With a tunnelling model on r2SCAN (VASP, unrelaxed, spin orbit: False), we obtain for the In-for-Si substitution at plane 1, site 1 (4-fold coordinated by Si) in wide sample 7 of the a-Ti₀.₅₀Si₀.₅₀-on-Si contact a log10 of the contact resistivity in Ω cm² of -9.02.